Computed values

Task: estimate the DD-PBE0 on HSE06 geometries result for the S-vacancy pair (S<sub>P</sub>–Vac<sub>In</sub>) in InP (charge 0, spin 1, about Cs symmetry, nucleus: In with 4 P at 2.55 to 2.57 Å, 2.55 Å from the atom with the most spin, mean of 2 alike) (remark: the ground state is unsure; the isotropic part lacks core polarization).
Answer: isotropic ¹¹⁵In hyperfine coupling a -43.8 MHz and axial ¹¹⁵In hyperfine coupling b (A∥ = a + 2b) 1.75 MHz

Q: What does DD-PBE0 on HSE06 geometries give for the W-vacancy pair (W<sub>In</sub>–Vac<sub>In</sub>) in bixbyite In<sub>2</sub>O<sub>3</sub> (Ia-3) (charge +1, spin 1/2, on the In site with 6 O at a mean 2.18 Å and the In site with 6 O at a mean 2.19 Å, about C1 symmetry, nucleus: In with 6 O at 2.07 to 2.30 Å, 2.3 Å from the atom with the most spin) (remark: this charge is never the stable one; the isotropic part lacks core polarization)?
A: The isotropic ¹¹⁵In hyperfine coupling a is -146 MHz and the axial ¹¹⁵In hyperfine coupling b (A∥ = a + 2b) is -1.89 MHz.